{"compound": "GeVMoO6", "space_group": "Pc", "method": "r2SCAN+U", "11 component of the elastic stiffness tensor in Voigt notation [GPa]": 322, "12 component of the elastic stiffness tensor in Voigt notation [GPa]": 202, "13 component of the elastic stiffness tensor in Voigt notation [GPa]": 178, "22 component of the elastic stiffness tensor in Voigt notation [GPa]": 319, "23 component of the elastic stiffness tensor in Voigt notation [GPa]": 177, "33 component of the elastic stiffness tensor in Voigt notation [GPa]": 454}
{"compound": "tetragonal CsAuCl3 perovskite", "space_group": "I4/mmm", "method": "r2SCAN+rVV10", "11 component of the elastic stiffness tensor in Voigt notation [GPa]": 34.9, "12 component of the elastic stiffness tensor in Voigt notation [GPa]": 20.8, "13 component of the elastic stiffness tensor in Voigt notation [GPa]": 6.6, "33 component of the elastic stiffness tensor in Voigt notation [GPa]": 44.6, "44 component of the elastic stiffness tensor in Voigt notation [GPa]": 6.8, "66 component of the elastic stiffness tensor in Voigt notation [GPa]": 10.7}
{"compound": "ST12 Ge", "method": "DFT (r2SCAN)", "11 component of the elastic stiffness tensor in Voigt notation [GPa]": 170, "12 component of the elastic stiffness tensor in Voigt notation [GPa]": 18.0, "13 component of the elastic stiffness tensor in Voigt notation [GPa]": 27.8, "33 component of the elastic stiffness tensor in Voigt notation [GPa]": 95.9, "44 component of the elastic stiffness tensor in Voigt notation [GPa]": 56.7, "66 component of the elastic stiffness tensor in Voigt notation [GPa]": 46.2}
{"compound": "K3HSe2O8", "space_group": "C2/c", "method": "DFT (r2SCAN)", "44 component of the elastic stiffness tensor in Voigt notation [GPa]": 17.5, "55 component of the elastic stiffness tensor in Voigt notation [GPa]": 14.5, "66 component of the elastic stiffness tensor in Voigt notation [GPa]": 11.4, "15 component of the elastic stiffness tensor in Voigt notation [GPa]": 1.5, "25 component of the elastic stiffness tensor in Voigt notation [GPa]": 5.4, "35 component of the elastic stiffness tensor in Voigt notation [GPa]": -1.3}